{"compound": "gas-phase dissociation InMe(NH2) → In(NH2) + CH3", "method": "r2SCAN-D4//ωB97X-D3(BJ)", "remark": "not checked against measurements", "bond dissociation energy at 0 K [eV]": 0.76}
{"compound": "gas-phase dissociation SiMe(NCO) → Si(NCO) + CH3", "method": "B2GP-PLYP-D3(BJ)//ωB97X-D3(BJ)", "remark": "not checked against measurements", "bond dissociation energy at 0 K [eV]": 3.04}
{"compound": "SbO₂ + Cl channel of gas-phase SbO₂Cl dissociation", "method": "CCSD(T)//ωB97X-D3(BJ)", "remark": "not checked against measurements", "bond dissociation energy at 0 K [eV]": 2.68}
{"compound": "gas-phase dissociation Ru(CO)3(NMe3) → Ru(CO)3 + NMe3", "method": "ωB97M-V//ωB97X-D3(BJ)", "remark": "not checked against measurements", "bond dissociation energy at 0 K [eV]": 1.52}
{"compound": "the gas-phase dissociation AuMe(PH3) → Au(PH3) + CH3", "method": "CCSD(T)//ωB97X-D3(BJ)", "remark": "not checked against measurements", "bond dissociation energy at 0 K [eV]": 3.22}
{"compound": "gas-phase dissociation TMCTS → C3H13O4Si4 (SMILES C[SiH]1O[SiH]O[SiH](C)O[SiH](C)O1) + CH3", "system": "parent molecule: 2,4,6,8-tetramethylcyclotetrasiloxane", "method": "PBE0-D3(BJ)//ωB97X-D3(BJ)", "remark": "not checked against measurements", "bond dissociation energy at 0 K [eV]": 3.91}
{"compound": "gas-phase dissociation Mo(O)EtCl → MoOCl + C2H5", "method": "PBE0-D3(BJ)//ωB97X-D3(BJ)", "remark": "not checked against measurements; a ground state's spin is unsure", "bond dissociation energy at 0 K [eV]": 2.49}
{"compound": "gas-phase dissociation hmds → (CH3)2SiNSi(CH3)3 + CH3", "system": "parent molecule: bis(trimethylsilyl)aminyl radical", "method": "PBE0-D3(BJ)//ωB97X-D3(BJ)", "remark": "not checked against measurements", "bond dissociation energy at 0 K [eV]": 1.68}
{"compound": "dissociation of gaseous Au(PF₃) into Au and PF₃", "method": "B2GP-PLYP-D3(BJ)//ωB97X-D3(BJ)", "remark": "not checked against measurements", "bond dissociation energy at 0 K [eV]": 0.79}
{"compound": "ZnBr + Cl channel of gas-phase ZnClBr dissociation", "method": "r2SCAN-D4//ωB97X-D3(BJ)", "remark": "not checked against measurements", "bond dissociation energy at 0 K [eV]": 4.33}
{"compound": "WCl₂Br₂ + Cl channel of gas-phase WCl₃Br₂ dissociation", "method": "ωB97M-V//ωB97X-D3(BJ)", "remark": "not checked against measurements", "bond dissociation energy at 0 K [eV]": 2.59}
{"compound": "gas-phase dissociation AlCl2(OtBu) → AlCl2 + OtBu", "method": "PBE0-D3(BJ)//ωB97X-D3(BJ)", "remark": "not checked against measurements", "bond dissociation energy at 0 K [eV]": 4.67}